Computed values

Q: What does r²SCAN give for interstitially incorporated Ca in H-containing amorphous SiOCN (11% H) (charge state q = +2, lowest-energy site per supercell, averaged over supercells) (remark: this method missed its lab check; the glass is a bond-switching model)?
A: The shortest Ca–X distance (X = any atom) is 2.44 Å.